Calculated properties

Compound  Symmetry  Theory  Result
monoclinic NaTiVCl₆  C2/c  r2SCAN+U  DOS effective mass m_d* of the conduction band 8.2 m_e; effective density of states for electrons at T = 300 K 5.8e+20 cm⁻³; gap to the next-higher conduction band in the same spin channel 0.00 eV; energy separation to the opposite-spin conduction band minimum 0.66 eV; hole eff. mass 17 m_e; density of states effective mass of holes 8.4 m_e
monoclinic C₆H₆N₂O₂  P2₁/c  r2SCAN+rVV10  DOS effective mass m_d* of the conduction band 7.0 m_e; effective density of states for electrons at T = 300 K 4.7e+20 cm⁻³; energy separation to the next conduction band 0.00 eV; hole eff. mass 2.6 m_e; density of states effective mass of holes 2.9 m_e; valence band effective density of states N_v at 300 K 1.2e+20 cm⁻³